{"formula": "Cl", "sg": "No. 61", "case": "under 2 GPa", "xc": "DFT (LDA)", "electron effective mass m* [m_e]": 0.83}
{"formula": "Ba3ZnO4", "sg": "No. 38", "xc": "DFT-PBEsol", "remark": "doubtful: two programs disagree under PBEsol", "directionally averaged hole effective mass (harmonic mean) [m_e]": 1.923}